First-principles data

According to r²SCAN, oxygen vacancy in amorphous InGaZnO4 (cooling rate 270 K/ps) (independent structural model 6 with 168 atoms) (remark: a learned potential made the glass; not checked against measurements) has a percolation barrier for migration, referenced to the deepest site, charge +2 of 1.33 eV.